Calculated properties

formula, symmetry, case, observed, theory, remark, result
rock-salt CaTe, -, 1.5 GPa, "CaTe (rocksalt, Fm-3m) at ambient pressure: bulk modulus = 41.8 GPa", PBEsol, -, compression modulus 47 GPa
lanthanum ruthenium carbide (LaRuC), P4/nmm, -, -, PBEsol, -, mass density 7.416 g/cm^3; mean nearest-neighbour distance 2.396 Å; lattice parameter along the a axis 3.710 Å; cell length c 8.197 Å; average nearest-neighbor distance at the 4-coordinate C site 2.104 Å
WGeSi, I4mm, -, -, PBEsol, -, "lowest zone-center optical phonon frequency (negative if imaginary) 186.0 cm^-1; ρ_ab (phonon-limited, 300 K) 19.15 micro-ohm cm; ρ_ph(300 K) along c 11.15 micro-ohm cm; λ 0.110; electron mean free path (EMFP) at 300 K 28.33 nm"
Ge3Si, P-4m2, "(001) biaxial strain, ε = +3%", -, r2SCAN, -, volume 22.9 Å³/atom
hafnium niobium nitride (HfNbN2), P-6m2, -, -, LDA, -, θ_D from the mean sound velocity 602.7 K
titanium tantalum carbide (TiTa2C3), P-3m1, -, -, rev-vdW-DF2, -, density of states within about 0.2 eV of the Fermi energy 0.313 states/eV per atom
rock-salt CaS, -, "ε = +2% along [001], all other strain components zero", -, PBE+D4, doubtful, CBM effective mass 0.42 m_e
CsCl-type RuSi, Pm-3m, -, -, PBEsol, without LO-TO splitting, highest Γ-point phonon frequency 240 cm^-1